At the r2SCAN level, sphalerite (ZnS) (+1% [110] uniaxial strain) shows a mean lattice thermal conductivity at 300 K of 33.53 W/(m K) and a mean lattice thermal conductivity at 300 K with a single isotope of each element of 37.43 W/(m K). Experimentally, unstrained ZnS (F-43m) has a thermal conductivity of 27 W/(m K) (m-ZnS grade). At the PET-OMAD-S (machine-learned potential) level, monoclinic Au₂Al (C2/m, #12) (remark: without LO-TO splitting) shows a highest zone-center phonon of 297 cm-1.